According to r²SCAN, rhombohedral manganese iridium fluoride (MnIrF6) (R-3) has a ΔHf of -2.2 eV per atom. At the r2SCAN+rVV10 level, Sr3Cd2As4 (C2/m) shows a magnetic moment of 0.0 μB per atom. According to r²SCAN, monoclinic lanthanum palladium germanide (La2PdGe6) (Cm) has a ΔHf of -0.6 eV per atom. At the r²SCAN level, hexagonal intermetallic ZrTiGa (P6_3/mmc) shows an atomic volume of 18 Å³/atom. At the GGA-PBE level, LaTe (P63/mmc) shows a magnetic moment of 0.0 μB per atom. According to GGA-PBE, monoclinic rubidium manganese chloride (Rb2MnCl4) (P2_1/m) has a largest local moment of 4.13 μ_B, a saturation magnetisation μ_0M_s of 0.00 T and an energy of the lowest non-ferromagnetic order relative to the ferromagnetic state of -1 meV per magnetic atom. In the lab, Rb2MnCl4 (tetragonal, I4/mmm) shows an ordered moment of 4.4 μB (for Mn, 4.2 K). At the r2SCAN+rVV10 level, KLi4BiI2 (R3m) shows a ΔHf of -1.0 eV per atom. According to r2SCAN+rVV10, triclinic Mo7Rb3S14F3 (P-1) has a magnetic moment of 0.0 μB per atom. At the GGA-PBE level, cubic intermetallic HfIr2Zn (Fm-3m) shows a volumetric mass density of 16.54 g/cm³, a crystal binding energy relative to isolated atoms of 6.25 eV per atom and a Fermi-level density of states of 0.09 per eV per atom. At the r²SCAN level, monoclinic cobalt hydride (Co5H3) (C2/m) shows an atomic volume of 7 Å³/atom. According to r2SCAN+U, cubic cadmium manganese oxide (CdMn3O4) (P-43m) has an energy lowering from the trial's own spin structure to the most stable one found, whether collinear or non-collinear of 10.8 meV per magnetic atom, an energy gain of noncollinear order at fixed geometry of 12.2 meV per magnetic atom, an angle between the nearest non-collinear spins of 124 degrees, a noncollinear (NCL) energy gain ΔE vs. the lowest collinear (CL) state of 9.4 meV per magnetic atom, an energy lowering from the most stable planar or collinear to a non-coplanar spin structure of 0.0 meV per magnetic atom and a stabilization energy of the lowest collinear or noncollinear state relative to the ferromagnet of 111 meV per magnetic atom. At the r²SCAN level, Gd4Co3Al5 (R-3m) shows a magnetic moment of 0.0 μB per atom.